Calculated properties

crystal; space group; system; method; surface energy σ [J/m²]
AcOBr; P4/nmm; (101) surface, 11.1 Å film; r²SCAN+D3(BJ)-ATM; 0.96